{"formula": "Ta2MgN4", "sg": "Cmcm", "case": "neutral interstitial H atom, supercell size: 42 atoms, reference: pure elements", "xc": "AM05", "remark": "doubtful: it includes the strain energy of another functional's geometry", "energy of formation [eV]": -0.15}
{"formula": "Fe2Tb2CSi2 (010) surface", "sg": "C2/m", "case": "3.9 Å thin film", "xc": "PBEsol", "vacuum work function [eV]": 3.84}
{"formula": "Heusler MnCo2Si", "sg": "Fm-3m", "case": "W substituting for Mn, 1 in 8", "xc": "HSE06", "density of electronic states g(E) within roughly 0.4 eV on either side of the Fermi level [states/eV per atom]": 0.174, "near-E_F spin polarization [%]": 80.45, "net magnetic moment of the simulation cell (spin only) [μ_B]": 39, "maximum spin magnetic moment on a single atom [μ_B]": 3.563}
{"formula": "Pt5Ni", "sg": "P-62m", "case": "(10-10) surface, 16.3 Å film", "xc": "PBEsol", "density of electronic states g(E) within roughly 0.2 eV on either side of the Fermi level [states/eV per atom]": 1.844, "near-E_F spin polarization [%]": -13.37, "maximum spin magnetic moment on a single atom [μ_B]": 0.638}